DFT results

At the r²SCAN+rVV10 level, palladium cluster containing 2 atoms on alpha-cristobalite SiO2(101), single silanol density 4.9 per nm² (minimum-energy surface-parallel geometry) shows a smallest Pd-Pd separation within the cluster of 2.54 Å, a nearest-neighbor distance to a surface H atom of 1.85 Å, a cluster charge by Bader (QTAIM) partitioning of 0.01 e, a Hirshfeld net spin population N↑ − N↓ of the cluster of 0.0 Bohr magnetons and an adhesion energy relative to the free cluster frozen in its supported geometry (positive = bound) of 1.91 eV.